DFT results

Task: estimate the LDA result for MoCoP (space group Pnma).
Answer: D(E) averaged from about 0.4 eV below to about 0.4 eV above EF 0.689 states/eV per atom

Q: What does GGA-PBEsol give for substitutional W on the Bi site in monoclinic Ag2SnBiTe4 (space group P2/m, #10) (sublattice concentration 1/4) (remark: doubtful: a missing or small moment may come from starting with too little spin, or none)?
A: The D(E) averaged from about 0.4 eV below to about 0.4 eV above EF is 0.372 states/eV per atom.

Task: estimate the GGA-PBEsol result for substitutional Sc on the Co site in B2 CoFe (doped with 6.25% scandium).
Answer: D(E) averaged from about 0.4 eV below to about 0.4 eV above EF 0.862 states/eV per atom, spin polarization near the Fermi level -61.00 %, total spin magnetic moment of the cell 67.47 μB and maximum site-projected spin moment 2.717 μB

Task: estimate the rVV10 result for a neutral vacancy on the Se sublattice (site 4 of 5) in triclinic Sn3Ge2Se10 (space group P-1, #2) (30 atoms per supercell).
Answer: D(E) averaged from about 0.4 eV below to about 0.4 eV above EF 0.330 states/eV per atom

Task: estimate the r²SCAN result for substitutional Sr on the La site in hexagonal La2Ni2GeAs (space group P-6m2, #187) (sublattice concentration 1/8).
Answer: D(E) averaged from about 0.4 eV below to about 0.4 eV above EF 0.680 states/eV per atom

Task: estimate the mBEEF result for substitutional In on the Mg site in hexagonal MgYAu2 (space group P6_3/mmc, #194) (sublattice concentration 1/8).
Answer: D(E) averaged from about 0.4 eV below to about 0.4 eV above EF 0.488 states/eV per atom

Task: estimate the GGA-PBEsol result for tetragonal AgAuIn4 (space group I422, #97) (remark: doubtful).
Answer: D(E) averaged from about 0.4 eV below to about 0.4 eV above EF 0.341 states/eV per atom

Q: What does GGA-PBEsol give for tetragonal Sr4Pt2Cd6AlGa7 (space group I-42m, #121)?
A: The D(E) averaged from about 0.4 eV below to about 0.4 eV above EF is 0.458 states/eV per atom.

Q: What does HSEsol give for pyrochlore La2Ir2O7?
A: The D(E) averaged from about 0.4 eV below to about 0.4 eV above EF is 0.327 states/eV per atom.

Task: estimate the HSE result for triclinic SrLaGa2 (space group P-1, #2).
Answer: D(E) averaged from about 0.4 eV below to about 0.4 eV above EF 0.524 states/eV per atom

Task: estimate the GGA-PBEsol result for substitutional Mn on the Mo site in beta-Mn-type Mo3Al2C (sublattice concentration 1/12).
Answer: D(E) averaged from about 0.4 eV below to about 0.4 eV above EF 0.631 states/eV per atom, spin polarization near the Fermi level 1.55 %, total spin magnetic moment of the cell 2.588 μB and maximum site-projected spin moment 2.114 μB

Task: estimate the rev-vdW-DF2 result for triclinic Au7Sb3 (space group P-1, #2).
Answer: D(E) averaged from about 0.4 eV below to about 0.4 eV above EF 0.370 states/eV per atom

Q: What does r²SCAN give for rhombohedral Hf7Nb13MoW7C21 (space group R3, #146)?
A: The D(E) averaged from about 0.4 eV below to about 0.4 eV above EF is 0.308 states/eV per atom.

Task: estimate the GGA-PBEsol result for substitutional Bi on the Mn site (12-fold site) in cubic tetramanganese nitride (space group Pm-3m, #221) (doped with 6.25% bismuth) (remark: doubtful).
Answer: D(E) averaged from about 0.4 eV below to about 0.4 eV above EF 0.961 states/eV per atom, spin polarization near the Fermi level 15.98 %, total spin magnetic moment of the cell 0.863 μB and maximum site-projected spin moment 2.689 μB

Q: What does r²SCAN give for a neutral vacancy on the W sublattice (site 3 of 3) in monoclinic W3MoO8 (space group Cm, #8) (36 atoms per supercell)?
A: The D(E) averaged from about 0.4 eV below to about 0.4 eV above EF is 0.131 states/eV per atom.

Q: What does r²SCAN+SOC give for a neutral Pd-on-Ge antisite defect (next to 4 Pd and 5 Pt) in orthorhombic PdPt3Ge2 (space group Pmc2_1, #26) (24 atoms per supercell)?
A: The D(E) averaged from about 0.4 eV below to about 0.4 eV above EF is 0.417 states/eV per atom.